Relaxed structures from a DFT study of Sr on La's site next to a vacancy of O in La2O3 (P-3m1)

They can include metastable forms and reference structures, such as a clean host or a free molecule. Learned potentials proposed many of the starting structures, and made any amorphous part.

A periodic cell (La47O71Sr, net moment 1 μB), relaxed in r2SCAN:
119
Lattice="0 13.632 0 11.8057 -6.816 0 0 -6.816 -12.2535" pbc="T T T"
O 5.893 -7.953 -11.367
O 9.807 -7.935 -11.375
O 11.8 -4.551 -11.365
O 7.861 -4.538 -11.363
O 5.934 -1.119 -11.375
O 9.848 -1.137 -11.367
O 3.941 2.265 -11.365
O 7.88 2.278 -11.363
O 1.967 5.595 -11.385
O 11.786 -11.298 -11.337
O 3.954 -4.482 -11.337
O 1.967 -1.181 -11.31
La 7.848 -9.084 -10.699
La 11.727 -9.049 -10.744
Sr 1.967 -5.75 -10.739
La 5.881 -5.675 -10.703
La 9.824 -5.663 -10.703
La 7.893 -2.268 -10.699
La 4.014 -2.233 -10.744
La 1.967 1.131 -10.695
La 9.86 1.141 -10.703
La 5.916 1.153 -10.703
La 0.007 4.538 -10.711
La 3.928 4.538 -10.711
O 9.811 -10.222 -9.178
O 7.89 -6.821 -9.186
O 5.93 -3.406 -9.178
O 9.829 -3.42 -9.184
O 0 0.031 -9.184
O 3.934 0.031 -9.184
O 7.851 -0.005 -9.186
O 1.967 3.389 -9.179
O 5.911 3.396 -9.184
O 4.03 -6.852 -9.118
O 11.711 -0.036 -9.118
La 9.842 -7.96 -7.69
La 4.028 -4.604 -7.662
La 7.903 -4.547 -7.679
La 5.898 -1.144 -7.69
La 9.84 -1.143 -7.681
La 11.712 2.212 -7.662
La 0.002 2.29 -7.672
La 3.933 2.29 -7.672
La 7.838 2.269 -7.679
La 1.967 5.705 -7.706
La 5.9 5.673 -7.681
La 1.967 -1.04 -7.642
O 0.047 -2.3 -7.082
O 3.888 -2.3 -7.082
O 1.967 8.014 -7.096
O 5.95 -5.689 -6.993
O 9.86 -5.686 -7.011
O 7.864 -2.281 -7.017
O 5.881 1.13 -7.011
O 9.791 1.127 -6.993
O 1.967 1.165 -6.98
O 0.008 4.547 -7.012
O 3.926 4.547 -7.012
O 7.876 4.535 -7.018
O 9.856 -7.971 -5.26
O 3.964 -4.561 -5.252
O 5.885 -1.155 -5.26
O 11.777 2.255 -5.252
O 1.967 5.721 -5.27
O 7.894 -4.549 -5.222
O 1.967 -1.111 -5.227
O 9.837 -1.137 -5.215
O 0.009 2.284 -5.205
O 3.926 2.284 -5.205
O 7.847 2.267 -5.222
O 5.904 5.679 -5.215
La 5.931 -5.682 -4.552
La 9.861 -5.694 -4.565
La 0.004 -2.281 -4.586
La 3.931 -2.281 -4.586
La 7.863 -2.281 -4.58
La 5.879 1.122 -4.565
La 9.809 1.134 -4.551
La 7.877 4.535 -4.58
La 0.011 4.562 -4.57
La 3.924 4.562 -4.57
La 1.967 7.973 -4.594
La 1.967 1.151 -4.518
O 11.77 -6.846 -3.095
O 5.904 -3.41 -3.086
O 3.97 -0.03 -3.095
O 7.854 -0.008 -3.068
O 9.837 3.406 -3.086
O 1.967 3.481 -3.064
O 0.017 6.831 -3.066
O 3.918 6.831 -3.066
O 7.886 6.808 -3.068
O 1.967 10.195 -3.11
O 9.829 -3.399 -3.042
O 5.911 3.417 -3.042
La 7.89 -4.536 -1.557
La 1.967 -1.149 -1.554
La 5.892 -1.137 -1.566
La 9.81 -1.13 -1.583
La 7.851 2.28 -1.557
La 11.801 2.257 -1.56
La 1.967 5.685 -1.554
La 5.93 5.686 -1.583
La 9.849 5.679 -1.566
La 3.939 9.073 -1.56
La 0.003 2.291 -1.525
La 3.932 2.291 -1.525
O 1.967 1.126 -1.016
O 9.853 -5.68 -0.894
O 3.941 -2.289 -0.918
O 7.861 -2.272 -0.898
O 11.784 -2.236 -0.9
O 5.888 1.136 -0.894
O 9.826 1.142 -0.913
O 7.88 4.544 -0.898
O 11.8 4.527 -0.918
O 3.957 4.58 -0.9
O 1.967 7.943 -0.876
O 5.915 7.958 -0.913

A periodic cell (La47O71Sr, charge -1), relaxed in r2SCAN:
119
Lattice="0 13.632 0 11.8057 -6.816 0 0 -6.816 -12.2535" pbc="T T T"
O 11.751 -11.318 -11.399
O 5.9 -7.955 -11.369
O 9.814 -7.933 -11.374
O 3.99 -4.503 -11.399
O 7.867 -4.539 -11.359
O 1.968 -1.147 -11.38
O 5.927 -1.117 -11.374
O 9.841 -1.138 -11.369
O 0 2.272 -11.37
O 3.935 2.272 -11.37
O 7.873 2.277 -11.359
O 1.968 5.604 -11.392
La 11.769 -9.08 -10.751
La 3.972 -2.264 -10.751
La 7.862 -9.082 -10.697
Sr 1.968 -5.706 -10.742
La 5.885 -5.676 -10.708
La 9.836 -5.669 -10.699
La 7.879 -2.266 -10.697
La 1.968 1.127 -10.703
La 5.905 1.147 -10.699
La 9.856 1.14 -10.708
La 0.009 4.548 -10.71
La 3.926 4.548 -10.71
O 9.812 -10.221 -9.179
O 7.89 -6.822 -9.187
O 5.929 -3.405 -9.179
O 9.837 -3.418 -9.184
O 0.003 0.043 -9.185
O 3.932 0.043 -9.185
O 7.851 -0.006 -9.187
O 1.968 3.395 -9.182
O 5.904 3.398 -9.184
O 4.026 -6.868 -9.124
O 11.715 -0.052 -9.124
La 9.841 -7.961 -7.685
La 3.986 -4.575 -7.659
La 7.89 -4.549 -7.684
La 5.9 -1.145 -7.685
La 9.849 -1.139 -7.685
La 11.755 2.241 -7.659
La 0.005 2.281 -7.674
La 3.93 2.281 -7.674
La 7.851 2.267 -7.684
La 1.968 5.705 -7.7
La 5.892 5.677 -7.685
La 1.968 -1.082 -7.639
O 5.943 -5.69 -6.999
O 9.853 -5.686 -7.014
O 0.016 -2.277 -7.019
O 3.919 -2.277 -7.019
O 7.869 -2.281 -7.022
O 5.888 1.13 -7.014
O 9.798 1.126 -6.999
O 1.967 1.171 -6.976
O 0.013 4.542 -7.006
O 3.922 4.542 -7.006
O 7.872 4.535 -7.022
O 1.968 7.98 -7.033
O 9.833 -7.963 -5.246
O 3.957 -4.55 -5.224
O 7.885 -4.547 -5.229
O 1.968 -1.113 -5.194
O 5.908 -1.147 -5.245
O 9.844 -1.139 -5.222
O 0 2.276 -5.205
O 3.935 2.276 -5.205
O 7.856 2.269 -5.229
O 11.784 2.266 -5.224
O 1.968 5.708 -5.248
O 5.896 5.677 -5.222
La 11.801 -9.084 -4.571
La 5.921 -5.685 -4.562
La 9.848 -5.692 -4.567
La 3.94 -2.268 -4.571
La 7.876 -2.282 -4.58
La 5.893 1.124 -4.567
La 9.819 1.132 -4.562
La 7.865 4.534 -4.58
La 0.013 4.553 -4.568
La 3.922 4.553 -4.568
La 1.968 7.97 -4.579
La 1.967 1.156 -4.526
O 11.749 -6.841 -3.092
O 5.92 -3.408 -3.071
O 9.813 -3.404 -3.057
O 3.992 -0.025 -3.091
O 7.877 -0.007 -3.069
O 5.928 3.412 -3.057
O 9.821 3.408 -3.071
O 1.967 3.465 -3.099
O 0.003 6.834 -3.068
O 3.932 6.834 -3.068
O 7.864 6.809 -3.069
O 1.968 10.207 -3.083
La 7.876 -4.536 -1.557
La 1.968 -1.146 -1.553
La 5.904 -1.139 -1.566
La 9.82 -1.127 -1.574
La 7.865 2.28 -1.557
La 11.804 2.267 -1.564
La 1.968 5.69 -1.571
La 5.92 5.689 -1.574
La 9.837 5.677 -1.566
La 3.937 9.083 -1.564
La 11.795 -4.54 -1.548
La 3.946 2.276 -1.548
O 1.968 1.131 -1.045
O 9.827 -5.69 -0.909
O 3.946 -2.279 -0.92
O 7.871 -2.273 -0.894
O 11.792 -2.248 -0.938
O 5.913 1.126 -0.909
O 9.835 1.143 -0.906
O 7.87 4.543 -0.894
O 11.795 4.537 -0.92
O 3.948 4.568 -0.938
O 1.968 7.957 -0.9
O 5.906 7.959 -0.906
